Crystal, System, Functional, Remark, "Binding energy (BE) of nitrogen 1s electrons referred to the top of the valence band of amorphous InGaZn4O7, calibrated using one measured line [eV]"
a-Al2O3-coated a-InGaZn4O7, "added N atom (bonded to 2 Al at 1.86 to 1.91 Å, 1 Ga at 1.95 Å and 1 Zn at 1.99 Å; 1.3 Å into the amorphous Al2O3 from the interface) at an O vacancy with 2 N in place of 2 O beside it (charge +2; 1.2 Å into the amorphous Al2O3 from the interface) in a stack", PBEsol ΔSCF on HSE06 geometries, atoms' shifts narrowly missed their lab check; one small model of the interface; includes a wider rearrangement of the stack, 395.93